{"compound": "orthorhombic Nb5V5Cr2", "space_group": "Pmma", "system": "(2+2) SL", "method": "optPBE-vdW", "remark": "doubtful: it includes the strain energy of another functional's geometry", "E_form [eV/atom]": 0.05}
{"compound": "tetragonal MoCoRhAl3", "space_group": "P4/mmm", "system": "(1+1) SL", "method": "SevenNet-l3i5 (machine-learned potential)", "remark": "doubtful: it relaxed to a cell whose proportions differ from the given one's by over 8%", "bulk modulus B0 [GPa]": 187}